{"formula": "DyCo3B2", "sg": "P6/mmm", "xc": "r²SCAN", "formation energy [eV/atom]": -0.43}
{"formula": "CrMnSi2", "sg": "P2_1", "case": "(100) slab", "xc": "r²SCAN", "work function [eV]": 4.26}
{"formula": "Mg2GeSiP4", "sg": "I-4", "xc": "r²SCAN", "formation energy [eV/atom]": -0.47}
{"formula": "Cs2HgSnSe4", "sg": "I-42m", "xc": "r²SCAN", "volume [Å³/atom]": 34.3}
{"formula": "BaGa2GeSe6", "sg": "P1", "case": "(1-10) slab", "xc": "r²SCAN", "surface energy [J/m2]": 0.40}
{"formula": "B20 CoGe", "sg": "P213", "xc": "r²SCAN", "volume [Å³/atom]": 12.1}
{"formula": "YAl3N4", "sg": "Pmn2_1", "xc": "r²SCAN", "density [g/cm³]": 3.90, "cohesive energy [eV/atom]": 5.84}
{"formula": "Mg2Si5N8", "sg": "Cc", "xc": "diffusion Monte Carlo on cohesion (with LDA's fixed nodes)", "cohesive energy by diffusion Monte Carlo [eV per atom]": 5.62}
{"formula": "ScV2Ga4", "sg": "I4/mmm", "case": "(112) slab", "xc": "r²SCAN", "surface energy [J/m2]": 1.62}
{"formula": "MgMo3S4", "sg": "P1", "case": "(100) slab", "xc": "r²SCAN", "remark": "may be polar", "surface energy [J/m2]": 0.67}
{"formula": "Zn2SiSe4", "sg": "I-42m", "xc": "HSE06", "calculated band gap [eV]": 3.12}
{"formula": "ZnV3O7", "sg": "Pnma", "xc": "r2SCAN+U", "bulk modulus [GPa]": 81}
{"formula": "CeNiC2", "sg": "Amm2", "xc": "r²SCAN", "bulk modulus [GPa]": 140}
{"formula": "Zr2S", "sg": "Pnnm", "case": "(100) slab", "xc": "PBEsol", "work function [eV]": 3.98}
{"formula": "Ti2Si2O7", "sg": "C2/m", "case": "(110) slab", "xc": "r²SCAN", "ionization energy [eV]": 4.49}
{"formula": "NaTa3N5", "sg": "Cmcm", "xc": "r²SCAN", "net magnetic moment [μB/atom]": 0.00}